Compound  Space group  Functional  Result
Sm$_{4}$N$_{2}$S$_{3}$  C2/m  DFT (r2SCAN)  E above hull 0.0 meV/atom
CrCo$_{2}$Pt$_{9}$  P4/mmm  DFT (r2SCAN)  E above hull 3 meV/atom
SmCuCd  P$\bar{6}$2m  DFT (r2SCAN)  E above hull 1 meV/atom
Mg$_{2}$ZnIn$_{8}$  P4/mmm  DFT (r2SCAN)  E above hull 44 meV/atom
MgIn$_{12}$Sn$_{3}$  P4/mmm  DFT (r2SCAN)  E above hull 69 meV/atom
MgIn12Ga6  R-3  DFT (r2SCAN)  E above hull 91 meV/atom
Ba$_{2}$AgP$_{3}$  Fmmm  r2SCAN+rVV10  E above hull 148 meV/atom; cohesive energy 3.85 eV atom⁻¹; electronic density of states at the Fermi level N(E$_{F}$) 0.31 per eV per atom; unrenormalized Sommerfeld coefficient γ$_{0}$ 4.38 mJ/(mol K²); density 5.01 g/cm³
LaZnGe  I4$_{1}$md  DFT (r2SCAN)  E above hull 16 meV/atom; cohesive energy 3.88 eV atom⁻¹; electronic density of states at the Fermi level N(E$_{F}$) 0.40 per eV per atom; unrenormalized Sommerfeld coefficient γ$_{0}$ 2.82 mJ/(mol K²); density 6.63 g/cm³
antiperovskite Sm$_{3}$AlC  -  DFT (r2SCAN)  E above hull 0.0 meV/atom
NiIn$_{5}$  Pmma  DFT (r2SCAN)  E above hull 38 meV/atom
Ca$_{5}$Si$_{2}$Bi$_{2}$  Cmce  r2SCAN+rVV10  E above hull 104 meV/atom; cohesive energy 3.63 eV atom⁻¹; electronic density of states at the Fermi level N(E$_{F}$) 0.48 per eV per atom; unrenormalized Sommerfeld coefficient γ$_{0}$ 10.08 mJ/(mol K²); density 4.32 g/cm³; ΔH$_{f}$ (incl. SOC) -0.762 eV atom⁻¹
ordered MgIn$_{3.75}$Ga$_{0.25}$  P4/mmm  DFT (r2SCAN)  E above hull 38 meV/atom
tetragonal Al2 Pd1 V1  P4/mmm  DFT (r2SCAN)  E above hull 61 meV/atom
NbV$_{2}$Ru$_{3}$  Pmma  DFT (r2SCAN)  E above hull 66 meV/atom
TaVAl$_{2}$  P4/mmm  DFT (r2SCAN)  E above hull 59 meV/atom
LaYC  C2/m  r2SCAN+rVV10  E above hull 34 meV/atom; cohesive energy 5.72 eV atom⁻¹; electronic density of states at the Fermi level N(E$_{F}$) 0.61 per eV per atom; unrenormalized Sommerfeld coefficient γ$_{0}$ 4.35 mJ/(mol K²); density 5.24 g/cm³
Y$_{2}$GaGe  P2$_{1}$/m  DFT (r2SCAN)  E above hull 0.0 meV/atom; cohesive energy 4.65 eV atom⁻¹; electronic density of states at the Fermi level N(E$_{F}$) 0.35 per eV per atom; unrenormalized Sommerfeld coefficient γ$_{0}$ 3.28 mJ/(mol K²)
CeSm$_{3}$N$_{4}$  Cmmm  DFT (r2SCAN)  E above hull 4 meV/atom
Mg$_{2}$In$_{8}$Sn  C2/m  DFT (r2SCAN)  E above hull 67 meV/atom
Ba$_{3}$NiO$_{4}$  R$\bar{3}$  r2SCAN+U  E above hull 30 meV/atom; density 5.99 g/cm³
Mn$_{5}$ZnGa$_{2}$  I4/mmm  DFT (r2SCAN)  E above hull 45 meV/atom
Nb$_{5}$Ru$_{6}$Cu  Immm  DFT (r2SCAN)  E above hull 35 meV/atom
Tl3LaNp2S6  C2/m  r2SCAN+rVV10  E above hull 13 meV/atom
In13Sn3  Amm2  DFT (r2SCAN)  E above hull 51 meV/atom
ScIn7  Fm-3m  DFT (r2SCAN)  E above hull 59 meV/atom
Ba$_{3}$O$_{2}$Cl  C2/m  r2SCAN+rVV10  E above hull 55 meV/atom; cohesive energy 4.89 eV atom⁻¹; density 4.17 g/cm³
Cs$_{2}$YbInI$_{6}$  Fm$\bar{3}$m  r2SCAN+rVV10  E above hull 46 meV/atom
Sm$_{4}$MgRh  F$\bar{4}$3m  DFT (r2SCAN)  E above hull 0.0 meV/atom
TiNb$_{6}$Mn$_{2}$  C2/m  DFT (r2SCAN)  E above hull 79 meV/atom
orthorhombic Au1 La4 N2  Cmcm  DFT (r2SCAN)  E above hull 94 meV/atom; electronic density of states at the Fermi level N(E$_{F}$) 0.69 per eV per atom; unrenormalized Sommerfeld coefficient γ$_{0}$ 11.41 mJ/(mol K²)
NbCoAs$_{2}$  Pnma  DFT (r2SCAN)  E above hull 42 meV/atom
GeP7  P21/c  DFT (r2SCAN)  E above hull 79 meV/atom